Within transition-state theory on optB88-vdW//r2SCAN+rVV10, the reaction C3H7O* + H* → iPrOH at a full inhibitor layer of isopropanol (bound by iPrOH + OH* → C3H7O* + H2O; 5.0 per nm²) on non-crystalline HfO2 with 6.7 surface OH groups per square nanometer (slab cell with a surface area of 1.19 nm²) (remark: r2SCAN+rVV10 missed its lab check on layers' densities and losses; one patch of a glass that a learned potential made) is found to have an Arrhenius parameter Ea for the forward rate constant at 250 °C of 0.40 eV, a log10 of the first-order rate constant of the forward reaction in s⁻¹ at 250 °C of 9.4, a base-10 logarithm of the reverse rate coefficient in s⁻¹ at 250 °C of 9.8, an Arrhenius desorption energy E_des of the gaseous product, T = 250 °C of 0.95 eV and a base-10 logarithm of the product desorption rate constant in s⁻¹ at 250 °C of 8.5.

The reaction C4H7O2* + H* → nPrCOOH at a full inhibitor layer of butanoic acid (bound by nPrCOOH + OH* → C4H7O2* + H2O; 4.5 per nm²) on amorphous Al2O3 with 7.2 OH per nm² (1.11 nm² cell) was studied in transition-state theory on r2SCAN+rVV10 (remark: this method missed its lab check on layers' densities and losses; one patch of a glass that a learned potential made; the slab has a lower form), where its Arrhenius parameter Ea for the forward rate constant at 250 °C equals 1.22 eV, its log10 of the forward Arrhenius prefactor in s⁻¹ at 250 °C equals 13.2, its log10 of the first-order rate constant of the forward reaction in s⁻¹ at 250 °C equals 1.5 and its base-10 logarithm of the reverse rate coefficient in s⁻¹ at 250 °C equals 10.5.

The reaction C5HF6O2* + H* → Hhfac at a full inhibitor layer of hexafluoroacetylacetone (enol) (bound by Hhfac + NH2* → C5HO2F6* + NH3; 1.7 per nm²) on a-Si3N4 with 4.3 NH2/nm² and 4.3 NH/nm² (slab cell with a surface area of 1.16 nm²) was studied in transition-state theory on r2SCAN+rVV10 (remark: this method missed its lab check on layers' densities and losses; its edge-sharing tetrahedra may be unusually reactive; one patch of a glass that a learned potential made; the slab has a lower form), where its Arrhenius parameter Ea for the forward rate constant at 250 °C equals 3.78 eV, its log10 of the forward Arrhenius prefactor in s⁻¹ at 250 °C equals 13.3, its log10 of the first-order rate constant of the forward reaction in s⁻¹ at 250 °C equals -23.1, its base-10 logarithm of the reverse rate coefficient in s⁻¹ at 250 °C equals 8.6, its Arrhenius desorption energy E_des of the gaseous product, T = 250 °C equals 0.72 eV and its log10 A (s⁻¹) for desorption of the gaseous product at 250 °C equals 17.6.

Within transition-state theory on optB88-vdW//r2SCAN+rVV10, the reaction C11H19O2* + H* → Hthd at a full inhibitor layer of 2,2,6,6-tetramethyl-3,5-heptanedione (enol) (bound by Hthd + OH* → C11H19O2* + H2O; 1.4 per nm²) on non-crystalline SiO2 with 4.1 surface OH groups per square nanometer (slab cell with a surface area of 1.45 nm²) (remark: r2SCAN+rVV10 missed its lab check on layers' densities and losses; one patch of a glass that a learned potential made; the reference surface relaxed to a lower form; the slab has a lower form) is found to have an Arrhenius parameter Ea for the forward rate constant at 250 °C of 2.24 eV, a log10 of the first-order rate constant of the forward reaction in s⁻¹ at 250 °C of -8.5, a base-10 logarithm of the reverse rate coefficient in s⁻¹ at 250 °C of 10.3, an Arrhenius desorption energy E_des of the gaseous product, T = 250 °C of 1.42 eV and a base-10 logarithm of the product desorption rate constant in s⁻¹ at 250 °C of 3.8.